Simulation summary

In the lab, unstrained TaKO3 (perovskite, Pm-3m) shows a band gap of 3.6 eV. perovskite TaKO3 (-0.5% biaxial strain in the (110) plane) was studied in SCAN, where its calculated band gap E_g equals 2.59 eV.

Within GGA-PBEsol, Ba2KO6I (space group R-3) (-0.8% uniaxial strain along [11-20]) (remark: doubtful: the cells may differ in a second way, such as a distortion that only some of them made, so their differences needn't come from the stated change) is found to have a calculated band gap E_g of 2.77 eV.

Within PBEsol+DMFT, Ir5Ni2 (space group I4/mmm) (at 2 GPa) is found to have a calculated band gap E_g of 0.00 eV.

CdPt2Cr (space group P4/mmm) (on the lattice of CrPt2Ag) was studied in r²SCAN, where its calculated band gap E_g equals 0.00 eV.

InScS3 (space group Cmc21) was studied in N12-SX, where its calculated band gap E_g equals 2.72 eV.

Sn3Ti2S5Se5 (space group Cm) was studied in PBE0, where its calculated band gap E_g equals 1.55 eV.

Np2Se5 (space group P42/nmc) was studied in HSE, where its calculated band gap E_g equals 0.00 eV.

Within HSE, ZrPt6Pd2 (space group Imm2) is found to have a calculated band gap E_g of 0.00 eV.

CaLaAlS4 (space group P21/m) was studied in M11, where its calculated band gap E_g equals 7.29 eV.

Within CAM-B3LYP, SiGeS4 (space group I-4) is found to have a calculated band gap E_g of 6.58 eV.

Ag3TeSe4 (space group Cmmm) (+1% uniaxial strain along [001]) was studied in OFR2, where its calculated band gap E_g equals 0.00 eV.

Within HSE, BiTiBaNaO6 (space group F-43m) (+1% biaxial strain in the (001) plane, other dimensions held) (remark: doubtful: two programs disagree under PBEsol) is found to have a calculated band gap E_g of 2.15 eV.